compound & space group & theory & d ln M/d ln V & hydrostatic bulk modulus [GPa] \\
\hline
Ta2VS6 & C2/m, #12 & r2SCAN+rVV10 & 0.67 & 31.1 \\
FeGeAsO & Pmc2_1, #26 & r²SCAN & 0.36 & 39.7 \\
Sc6IrAl3 & P2_1/m, #11 & r²SCAN & 0.04 & 82.8 \\
CrAlSi & Fdd2, #43 & r²SCAN & 1.03 & 168 \\